{"formula": "trigonal ScGe2SbTe5", "sg": "P3m1, no. 156", "xc": "PBE+D2", "remark": "doubtful: it includes the strain energy of another functional's geometry", "ΔHf [eV/atom]": -0.4}
{"formula": "CsCl-type VFe", "case": "in the unit cell of VRu", "xc": "LDA", "C12 [GPa]": 84.65, "C44 [GPa]": 46.92, "maximum site-projected spin moment [μB]": 1.195, "experimental value": "unstrained VFe (Pm-3m): ordered moment 0.9 μB (for Fe, ordered alloy, sublattice average, slight atomic disorder, neutron diffraction)"}